Calculated properties

Calculations on an O dangling bond (backed by one Si) near the interface of SiO2 on Si(001) (model 4) (3.1 Å into the amorphous SiO2 from interface 2) with HISS (remark: one site in one model; shallow levels aren't counted; a metastable neutral radical may be missing) yield a stable charge across the gap of Si of -1 e.